DFT results

- B20 PtAl (P2$_1$3, cubic), tantalum substitutional on platinum, 1 in every 32 substituted: HSE06 mean density of states in a window of roughly ±0.4 eV centred on E$_F$ 0.161 states/eV per atom
- HfPtCuIn (F$\bar{4}$3m, cubic), (110) surface plane, 9.1 Å thin film: r²SCAN+SOC theoretical band-gap energy 0.0 eV
- hexagonal Co3Ir3MoW (P-6m2), neutral V_Co, 24-atom cell: r2SCAN (remark: doubtful) net spin magnetization integrated over the cell 10.35 μB
- IrCo$_2$Ga (F$\bar{4}$3m, cubic), (110) surface plane, 4.1 Å thin film: vdW-DF (remark: doubtful) spin polarization ratio near the Fermi energy -62.68 %
- Ti$_5$IrGa$_2$ (I4/mmm, tetragonal), (100) surface plane, 6.8 Å thin film: r2SCAN electron work function 4.5 eV
- Hf$_3$CoGe$_2$ (Pnma, orthorhombic), (100) surface plane, 10.5 Å thin film: PBEsol surface energy 1.9 J m⁻²
- La$_2$AgCu$_4$Ge$_3$ (P$\bar{4}$m2, tetragonal), neutral germanium vacancy defect (5-fold site), supercell size: 30 atoms, reference: pure elements: HSE06 (remark: doubtful: it includes the strain energy of another functional's geometry) energy of formation 1.6 eV
- Cu$_2$HgSiSeTe$_3$ (Cm, monoclinic): r2SCAN average volume per atom 27 Å3/atom
- MgZrSb, (100)-oriented film, ≈11-Å-thick layer, indices in the ordered crystal's lattice basis: vdW-DF3-opt2 theoretical band-gap energy 0.0 eV
- Pt$_2$Al (Pnma, orthorhombic), cadmium substitutional on aluminum, 1 in every 8 substituted: r2SCAN lattice parameter along the a axis 5.446 Å, unit cell dimension b 4.086 Å, unit-cell parameter c 8.011 Å, average distance from the dopant site to its 10 nearest neighbors 2.774 Å, relative change in volume per atom 1.805 %
- Ga$_6$P$_5$As (P31m, trigonal), (10$\bar{1}$0) surface plane, 11.6 Å thin film: HISS (remark: doubtful: it includes the strain energy of another functional's geometry) surface energy 0.8 J m⁻²
- TiMnO4 (I-4m2), (100) surface, 5.6 Å film: PBEsol+SOC net spin moment 0.5 μB per atom
- Mg$_6$SSe$_5$ (C2/m, monoclinic): GAM average volume per atom 21 Å3/atom
- A15 Nb$_3$Ga (Pm$\bar{3}$n, cubic): rSCAN E$_{form}$ -0.2 eV/atom
- ytterbium(II) bromide (YbBr$_2$) (Pbcn, orthorhombic): HSE06 (remark: 4f levels left out) theoretical widest DOS gap near the Fermi level E$_F$ 5.691 eV, theoretical E$_{LUMO}$ − E$_{HOMO}$ 5.691 eV
- Rb2CaCl2I2 (I4/mmm), (100) surface, 13.3 Å film: r2SCAN surface energy 0.2 J m⁻²
- Ti$_6$AlAs$_2$ (P$\bar{6}$2m, hexagonal): MACE-MPA-0 (machine-learned potential) E$_{form}$ -0.6 eV/atom
- Ga$_2$AlN$_2$As (Imm2, orthorhombic), (100) surface plane, 3.4 Å thin film: r2SCAN E$_{vac}$ − E$_{VBM}$ 4.0 eV
- Ca2MgPt7P3 (I-4m2), neutral Pt vacancy (site 4 of 4), 26-atom cell, from the pure elements: r2SCAN energy of formation 1.8 eV
- PtNiPb$_2$O$_6$ (R3, rhombohedral), neutral platinum vacancy defect, supercell size: 40 atoms, reference: pure elements: PBEsol (remark: not the ground state; doubtful) energy of formation 0.5 eV
- MnRuIrGe (F$\bar{4}$3m, cubic), (110) surface plane, 6.3 Å thin film: r²SCAN+rVV10 surface energy 2.2 J m⁻²
- strontium zirconium oxide (SrZrO$_3$) (C2/c, monoclinic), (001) surface plane, 11.1 Å thin film: HSE06 E$_{vac}$ − E$_{VBM}$ 6.2 eV
- Ta$_7$Mo (P$\bar{1}$, triclinic), neutral antisite tantalum on the molybdenum sublattice, 32-atom supercell: r2SCAN mean density of states in a window of roughly ±0.4 eV centred on E$_F$ 1.174 states/eV per atom
- WRh$_3$ (P6$_3$/mmc, hexagonal), molybdenum substitutional on tungsten, 1 in every 6 substituted: PET-OMAD-S (machine-learned potential) substitutional energy 0.1 eV